Calculated properties

Task: estimate the transition-state theory on RPBE//r²SCAN+rVV10 result for the reaction C2H5* + H* → C2H6(g) (recombinative desorption) at two top atoms that face each other across a trough (Ga-C2H5 and P-H) on otherwise bare GaP(110) surface (lateral cell size 1.25 nm²) (remark: r2SCAN+rVV10 missed its lab check on barriers).
Answer: log₁₀[k(400 °C)/s⁻¹] for the barrier-crossing step 4.0, log₁₀[k(550 °C)/s⁻¹] for the barrier-crossing step 5.6 and log₁₀[k(700 °C)/s⁻¹] for the barrier-crossing step 6.7

Q: What does transition-state theory on rev-vdW-DF2//r²SCAN+rVV10 give for the reaction MeOH → OMe* + H* (dissociative adsorption) on W(110)-(2×1)-O surface (0.5 ML, threefold hollow sites) (lateral cell area of 1.13 nm²) (remark: r2SCAN+rVV10 missed its lab check on barriers)?
A: The log10 k<sub>ads</sub>→TS (k in s⁻¹) at 100 °C is 10.1, the log10 k<sub>ads</sub>→TS (k in s⁻¹) at 200 °C is 10.7, the log10 k<sub>ads</sub>→TS (k in s⁻¹) at 300 °C is 11.1 and the log10 k<sub>ads</sub>→TS (k in s⁻¹) at 400 °C is 11.4.

Q: What does transition-state theory on r²SCAN+rVV10 give for the reaction SnH3* → SnH2* + H* (decomposition of an adsorbed fragment; the group's H moves to a surface Ge atom that is bonded to its site, and its Sn atom bonds to a surface Ge atom that is bonded to its site) at neighbouring atoms of two dimers in one row (Ge-SnH3 and Ge-H) on clean Ge(001)-(2×1) apart from the reaction site (lateral cell area of 2.56 nm²) (remark: this method missed its lab check on barriers; a state with two lone dangling bonds may have a lower, spin-polarized form)?
A: The lg(k/s⁻¹) at 300 °C is 10.3, the lg(k/s⁻¹) at 400 °C is 10.6 and the lg(k/s⁻¹) at 500 °C is 10.8.

Task: estimate the transition-state theory on r²SCAN+rVV10 result for the reaction Si-H* + Sn(iPr)(NMe2)3 → Si-Sn(iPr)(NMe2)2* + HNMe2 (ligand exchange on a hydrogen-ended surface) on Si(100)-(2×1), with one H on each dimer atom (1.18 nm² cell) (remark: not checked against measurements).
Answer: log10 surface reaction rate constant (s⁻¹, from the adsorbed state, 100 °C) 8.4, log10 surface reaction rate constant (s⁻¹, from the adsorbed state, 200 °C) 9.3, log10 surface reaction rate constant (s⁻¹, from the adsorbed state, 300 °C) 9.9 and log10 surface reaction rate constant (s⁻¹, from the adsorbed state, 400 °C) 10.3

Task: estimate the transition-state theory on HSE06-D3(BJ)//r²SCAN+rVV10 result for the etch step (*Ge)(*GeF)(*Si)SiF → (*Ge)(*Si)SiF2 + *Ge (F moving from its neighbour; once the site has reacted with 1 F2) on adsorbate-free Si<sub>0.5</sub>Ge<sub>0.5</sub>(100)-p(2×2) (buckled dimers) (1.22 nm² slab model) (remark: r2SCAN+rVV10 missed its lab check on barriers; one random arrangement of the alloy).
Answer: common logarithm of the barrier-crossing rate coefficient in s⁻¹ at 25 °C -7.5, common logarithm of the barrier-crossing rate coefficient in s⁻¹ at 250 °C 1.2 and common logarithm of the barrier-crossing rate coefficient in s⁻¹ at 600 °C 5.9

Task: estimate the transition-state theory on rev-vdW-DF2//r²SCAN+rVV10 result for the reaction O-H* + TiBr4 → O-TiBr3* + HBr (first ligand exchange) on hydroxylated anatase TiO<sub>2</sub>(001) with 4.7 terminal OH/nm² (lateral cell area of 1.28 nm²) (remark: r2SCAN+rVV10 missed its lab check on barriers; a lower path may exist; other bonds change too).
Answer: log10 k<sub>ads</sub>→TS (k in s⁻¹) at 100 °C 3.5, log10 k<sub>ads</sub>→TS (k in s⁻¹) at 200 °C 5.5, log10 k<sub>ads</sub>→TS (k in s⁻¹) at 300 °C 6.8 and log10 k<sub>ads</sub>→TS (k in s⁻¹) at 400 °C 7.7

Task: estimate the transition-state theory on ωB97M-V//r²SCAN+rVV10 with a CCSD(T) cluster correction result for the reaction BH2* → BH* + H* (decomposition of an adsorbed fragment; the group's H moves to a surface Si atom that is two bonds from its site) at two neighbouring atoms of a step's edge (Si-BH2 and bare Si) on otherwise hydrogen-covered (000-1) face of 4H-SiC with bilayer steps (lateral cell area of 2.62 nm²) (remark: r2SCAN+rVV10 missed its lab check on barriers; a higher saddle may lie on the way).
Answer: lg(k/s⁻¹) at 1100 °C 10.2, lg(k/s⁻¹) at 1350 °C 10.6 and lg(k/s⁻¹) at 1600 °C 10.9

Task: estimate the transition-state theory on r²SCAN+rVV10 result for the etch step (*N)2(*NH)Sn(NH2) + HF(g) → (*N)2(*NH)SnF + NH3(g) (HF replacing NH2; Sn in place of the reacting Si atom) on β-Si<sub>3</sub>N<sub>4</sub>(0001) (NH<sub>2</sub>: 6.0 nm⁻², NH: 6.0 nm⁻²) (1.50 nm² slab model) (remark: this method missed its lab check on barriers).
Answer: log10 of the elementary-step rate constant in s⁻¹ from the adsorbed state at T = 25 °C 7.5, log10 of the elementary-step rate constant in s⁻¹ from the adsorbed state at T = 250 °C 9.7 and log10 of the elementary-step rate constant in s⁻¹ from the adsorbed state at T = 600 °C 10.9

Task: estimate the transition-state theory on HSE06-D3(BJ)//r²SCAN+rVV10 result for the etch step *OH + *OH → *O + H2O(g) (H2O forming from OH and a neighbouring OH; once the site has reacted with 2 HF) on clean monoclinic WO<sub>3</sub>(001) surface (A = 1.08 nm² per surface cell) (remark: not checked against measurements; the initial surface may have a lower form; the products lie above the transition state).
Answer: log10[k(25 °C)/s⁻¹] for crossing the barrier 1.3, log10[k(250 °C)/s⁻¹] for crossing the barrier 6.3 and log10[k(600 °C)/s⁻¹] for crossing the barrier 9.1

Q: What does transition-state theory on HSE06-D3(BJ)//r²SCAN+rVV10 with a ωB97M-V cluster correction give for the reaction O-AsCl2* + H2O → O-AsCl(OH)* + HCl (co-reactant's ligand exchange; following O-H* + AsCl3 → O-AsCl2* + HCl; the grafted As is bonded to one O of the surface) on α-cristobalite SiO2(101) with 4.9 single silanols per nm² (1.63 nm² cell) (remark: r2SCAN+rVV10 missed its lab check on barriers; a higher saddle may lie on the way)?
A: The log10 surface reaction rate constant (s⁻¹, from the adsorbed state, 300 °C) is 3.7 and the log10 surface reaction rate constant (s⁻¹, from the adsorbed state, 400 °C) is 5.0.

Task: estimate the transition-state theory on rev-vdW-DF2//r²SCAN+rVV10 result for the reaction CH3* + H* → CH4(g) (recombinative desorption) at the two atoms of one dimer (Ga-CH3 and As-H) on otherwise clean GaAs(001)-c(4×4)α (the dimer is the middle one of its block, 1.28 nm² cell) (remark: r2SCAN+rVV10 missed its lab check on barriers; the surface rearranged as it relaxed).
Answer: lg(k/s⁻¹) at 400 °C 3.1, lg(k/s⁻¹) at 550 °C 4.9 and lg(k/s⁻¹) at 700 °C 6.2

Task: estimate the transition-state theory on RPBE//r²SCAN+rVV10 result for the ligand transfer F* + AlCl(CH3)2 → CH3* + AlFCl(CH3), which hands CH3 to the added Zn atom (originally bonded to 5 F) on ZnF<sub>2</sub>(110) carrying one additional ZnF<sub>2</sub> formula unit (A = 1.65 nm² per surface cell) (remark: r2SCAN+rVV10 missed its lab check on barriers; a higher saddle may lie on the way; a surface atom is also pulled from its site).
Answer: log10 k<sub>ads</sub>→TS (s⁻¹) at 150 °C, adsorbed state as reactant 10.6, log10 k<sub>ads</sub>→TS (s⁻¹) at 250 °C, adsorbed state as reactant 11.0 and log10 k<sub>ads</sub>→TS (s⁻¹) at 350 °C, adsorbed state as reactant 11.3

Task: estimate the transition-state theory on r²SCAN+rVV10 result for the reaction O-H* + ZnCl2 → O-ZnCl* + HCl (first ligand exchange) on hydroxylated monoclinic HfO2(-111), with 2.3 terminal OH and 2.3 bridging OH per nm² (1.31 nm² cell) (remark: this method missed its lab check on barriers; the products lie above the transition state).
Answer: log10 surface reaction rate constant (s⁻¹, from the adsorbed state, 100 °C) -16.2, log10 surface reaction rate constant (s⁻¹, from the adsorbed state, 200 °C) -9.9, log10 surface reaction rate constant (s⁻¹, from the adsorbed state, 300 °C) -5.8 and log10 surface reaction rate constant (s⁻¹, from the adsorbed state, 400 °C) -2.9

Q: What does transition-state theory on rev-vdW-DF2//r²SCAN+rVV10 give for the reaction Ga(C2H5)3(g) + NH2* → NH(Ga(C2H5)2)* + C2H6(g) (exchange with a surface group; the two bonds swap partners) at a surface Al atom on otherwise bare AlN(10-10) (H bonded to a neighbouring N, A = 1.23 nm² per cell) (remark: not checked against measurements; crowded by its periodic images)?
A: The log10 k<sub>ads</sub>→TS (k in s⁻¹) at 1100 °C is 7.2, the log10 k<sub>ads</sub>→TS (k in s⁻¹) at 1350 °C is 8.2 and the log10 k<sub>ads</sub>→TS (k in s⁻¹) at 1600 °C is 8.9.

Q: What does transition-state theory on r²SCAN+rVV10 give for the reaction WCl5 → WCl4* + Cl* (dissociative adsorption) on clean Pt(111) (lateral cell area of 1.07 nm²) (remark: this method missed its lab check on barriers; its electronic state is in doubt)?
A: The log10 k<sub>ads</sub>→TS (k in s⁻¹) at 100 °C is 10.1, the log10 k<sub>ads</sub>→TS (k in s⁻¹) at 200 °C is 10.8, the log10 k<sub>ads</sub>→TS (k in s⁻¹) at 300 °C is 11.2 and the log10 k<sub>ads</sub>→TS (k in s⁻¹) at 400 °C is 11.5.

Q: What does transition-state theory on HSE06-D3(BJ)//r²SCAN+rVV10 give for the reaction O-H* + Ti(OMe)4 → O-Ti(OMe)3* + MeOH (first ligand exchange) on hydroxylated α-Al<sub>2</sub>O<sub>3</sub>(0001), with 15.3 bridging OH per nm² (lateral cell size 1.37 nm²) (remark: r2SCAN+rVV10 missed its lab check on barriers; a higher saddle may lie on the way)?
A: The log10 surface reaction rate constant (s⁻¹, from the adsorbed state, 100 °C) is 4.2, the log10 surface reaction rate constant (s⁻¹, from the adsorbed state, 200 °C) is 5.8, the log10 surface reaction rate constant (s⁻¹, from the adsorbed state, 300 °C) is 6.9 and the log10 surface reaction rate constant (s⁻¹, from the adsorbed state, 400 °C) is 7.7.

Task: estimate the transition-state theory on r²SCAN+rVV10 result for the reaction O-InEt2* + H2O → O-InEt(OH)* + C2H6 (co-reactant's ligand exchange; following O-H* + InEt3 → O-InEt2* + C2H6; the grafted In is bonded to two O of the surface) on amorphous InGaZnO4 with 6.9 OH per nm² (1.16 nm² cell) (remark: this method missed its lab check on barriers; one patch of a glass that a learned potential made; other bonds change too; the barrier may be largely the molecule's release from another site).
Answer: log10 surface reaction rate constant (s⁻¹, from the adsorbed state, 400 °C) 3.3

Task: estimate the transition-state theory on rev-vdW-DF2//r²SCAN+rVV10 result for the reaction O-AlMe(OiPr)* + H2O → O-Al(OH)(OiPr)* + CH4 (co-reactant's ligand exchange; following O-H* + AlMe2(OiPr) → O-AlMe(OiPr)* + CH4; the grafted Al is bonded to one O and one OH of the surface) on hydroxylated (0001) slab of hexagonal La<sub>2</sub>O<sub>3</sub> bearing 10.0 OH per square nanometer of surface (lateral cell area of 1.20 nm²) (remark: r2SCAN+rVV10 missed its lab check on barriers).
Answer: log10 k<sub>ads</sub>→TS (k in s⁻¹) at 300 °C 3.2 and log10 k<sub>ads</sub>→TS (k in s⁻¹) at 400 °C 4.6

Task: estimate the transition-state theory on r²SCAN+rVV10 result for the reaction O-H* + O-ZrBr3* → (O)2ZrBr2* + HBr (later ligand exchange; following O-H* + ZrBr4 → O-ZrBr3* + HBr; the grafted Zr is bonded to two O and one OH of the surface) on hydroxylated (-111) surface of monoclinic ZrO<sub>2</sub>, bearing 4.5 bridging OH groups per square nanometre (lateral cell area of 1.33 nm²) (remark: this method missed its lab check on barriers; may be largely strain; the products lie above the transition state; the saddle may be that of another motion).
Answer: log10 of the rate coefficient in s⁻¹ for the barrier crossing out of an intermediate at 100 °C -13.2, log10 of the rate coefficient in s⁻¹ for the barrier crossing out of an intermediate at 200 °C -7.6, log10 of the rate coefficient in s⁻¹ for the barrier crossing out of an intermediate at 300 °C -3.9 and log10 of the rate coefficient in s⁻¹ for the barrier crossing out of an intermediate at 400 °C -1.4

Task: estimate the transition-state theory on HSE06-D3(BJ)//r²SCAN+rVV10 result for the reaction S-H* + SiH3(NiPr2) → S-SiH3* + HNiPr2 (first ligand exchange) on zinc-blende ZnS(110), with one H<sub>2</sub>S for each top Zn, a third of them split into SH and H (lateral cell area of 1.22 nm²) (remark: r2SCAN+rVV10 missed its lab check on barriers; a barrierless path may exist; a lower path may exist; the products lie above the transition state; the reference surface relaxed to a lower form).
Answer: log10 k<sub>ads</sub>→TS (k in s⁻¹) at 100 °C 6.4, log10 k<sub>ads</sub>→TS (k in s⁻¹) at 200 °C 7.6, log10 k<sub>ads</sub>→TS (k in s⁻¹) at 300 °C 8.4 and log10 k<sub>ads</sub>→TS (k in s⁻¹) at 400 °C 8.9

Q: What does transition-state theory on ωB97M-V//r²SCAN+rVV10 give for the reaction B(C2H5)3(g) + NH2* → NH(B(C2H5)2)* + C2H6(g) (exchange with a surface group; the two bonds swap partners) at a surface Ga atom on otherwise H-covered GaN(0001) (H on three top atoms in four, a neighbouring Ga bears H, 1.05 nm² cell) (remark: not checked against measurements; the surface rearranged as it relaxed)?
A: The log10 of the rate coefficient in s⁻¹ for the barrier crossing out of an intermediate at 700 °C is 4.8, the log10 of the rate coefficient in s⁻¹ for the barrier crossing out of an intermediate at 900 °C is 6.4 and the log10 of the rate coefficient in s⁻¹ for the barrier crossing out of an intermediate at 1100 °C is 7.5.

Q: What does transition-state theory on r²SCAN+rVV10 give for the reaction AlMe2(OiPr) → AlMe(OiPr)* + Me* (dissociative adsorption) on bare wz-ZnO(10-10) surface (lateral cell area of 1.34 nm²) (remark: this method missed its lab check on barriers)?
A: The log10 k<sub>ads</sub>→TS (k in s⁻¹) at 100 °C is 9.1, the log10 k<sub>ads</sub>→TS (k in s⁻¹) at 200 °C is 9.7, the log10 k<sub>ads</sub>→TS (k in s⁻¹) at 300 °C is 10.2 and the log10 k<sub>ads</sub>→TS (k in s⁻¹) at 400 °C is 10.5.

Q: What does transition-state theory on HSE06-D3(BJ)//r²SCAN+rVV10 give for the reaction OH* + phenol → OPh* + H2O (surface group's replacement) on hydroxylated rutile SnO<sub>2</sub>(110) (4.7 terminal OH nm⁻², 4.7 bridging OH nm⁻²) (lateral cell area of 1.29 nm²) (remark: not checked against measurements; sensitive to the slab's thickness)?
A: The log10 k<sub>ads</sub>→TS (k in s⁻¹) at 100 °C is -3.7, the log10 k<sub>ads</sub>→TS (k in s⁻¹) at 200 °C is -0.2, the log10 k<sub>ads</sub>→TS (k in s⁻¹) at 300 °C is 2.1 and the log10 k<sub>ads</sub>→TS (k in s⁻¹) at 400 °C is 3.7.

Task: estimate the transition-state theory on HSE06-D3(BJ)//r²SCAN+rVV10 result for the reaction O-H* + SnCl4 → O-SnCl3* + HCl (first ligand exchange) on hydroxylated bixbyite In2O3(111), with 3.4 bridging OH per nm² (1.78 nm² cell) (remark: r2SCAN+rVV10 missed its lab check on barriers; a lower path may exist; the products lie above the transition state).
Answer: log10 k<sub>ads</sub>→TS (k in s⁻¹) at 100 °C -4.1, log10 k<sub>ads</sub>→TS (k in s⁻¹) at 200 °C -0.4, log10 k<sub>ads</sub>→TS (k in s⁻¹) at 300 °C 2.0 and log10 k<sub>ads</sub>→TS (k in s⁻¹) at 400 °C 3.7

Task: estimate the transition-state theory on RPBE//r²SCAN+rVV10 result for the reaction F* + SiF3* → SiF4 (ligand's removal by a reducing agent's fragment; following SiF4 → SiF3* + F*; the grafted Si is bonded to one Al of the surface) on clean Al(111) (lateral cell area of 1.10 nm²) (remark: not checked against measurements; the reference surface isn't in its lowest form).
Answer: lg(k/s⁻¹) at 100 °C 7.0, lg(k/s⁻¹) at 200 °C 8.0, lg(k/s⁻¹) at 300 °C 8.7 and lg(k/s⁻¹) at 400 °C 9.1

Q: What does transition-state theory on r²SCAN+rVV10 give for the reaction MoCl5 → MoCl4* + Cl* (dissociative adsorption) on clean Ag(111) (lateral cell area of 1.15 nm²) (remark: this method missed its lab check on barriers)?
A: The log10 k<sub>ads</sub>→TS (k in s⁻¹) at 100 °C is 7.2, the log10 k<sub>ads</sub>→TS (k in s⁻¹) at 200 °C is 8.4, the log10 k<sub>ads</sub>→TS (k in s⁻¹) at 300 °C is 9.1 and the log10 k<sub>ads</sub>→TS (k in s⁻¹) at 400 °C is 9.7.

Q: What does transition-state theory on r²SCAN+rVV10 give for the reaction N-H* + Ti(OiPr)4 → N-Ti(OiPr)3* + iPrOH (first ligand exchange) on TiN(111) surface with every next-layer N site occupied by NH (lateral cell area of 0.93 nm²) (remark: this method missed its lab check on barriers; a higher saddle may lie on the way; crowded by its periodic images; the products lie above the transition state)?
A: The log10 k<sub>ads</sub>→TS (k in s⁻¹) at 100 °C is 4.0, the log10 k<sub>ads</sub>→TS (k in s⁻¹) at 200 °C is 5.9, the log10 k<sub>ads</sub>→TS (k in s⁻¹) at 300 °C is 7.1 and the log10 k<sub>ads</sub>→TS (k in s⁻¹) at 400 °C is 7.9.

Q: What does transition-state theory on rev-vdW-DF2//r²SCAN+rVV10 give for the etch step *AuF + *F → AuF2(g) (the Au is an adatom, and takes F from the terrace) on Au(111) with 0.9 F/nm² on the terrace (A = 1.16 nm² per surface cell) (remark: not checked against measurements; the products lie above the transition state)?
A: The log10[k(25 °C)/s⁻¹] for crossing the barrier is 8.3, the log10[k(250 °C)/s⁻¹] for crossing the barrier is 10.2 and the log10[k(600 °C)/s⁻¹] for crossing the barrier is 11.1.

Task: estimate the transition-state theory on HSE06-D3(BJ)//r²SCAN+rVV10 result for the reaction F* + H* → HF(g) (recombinative desorption) at the two atoms of one dimer (Ge-F and Sn-H) on H-terminated Ge(001)-(2×1) except at the reaction site (lateral cell area of 2.56 nm²) (remark: r2SCAN+rVV10 missed its lab check on barriers).
Answer: lg(k/s⁻¹) at 300 °C -2.0, lg(k/s⁻¹) at 400 °C 0.3 and lg(k/s⁻¹) at 500 °C 1.9

Task: estimate the transition-state theory on HSE06-D3(BJ)//r²SCAN+rVV10 result for the reaction Cl* + H* → HCl(g) (recombinative desorption) at two top atoms that face each other across a trough (Ga-Cl and Sb-H) on otherwise bare GaSb(110) (lateral cell area of 1.58 nm²) (remark: r2SCAN+rVV10 missed its lab check on barriers; the products lie above the transition state).
Answer: lg(k/s⁻¹) at 400 °C 9.0, lg(k/s⁻¹) at 550 °C 9.7 and lg(k/s⁻¹) at 700 °C 10.1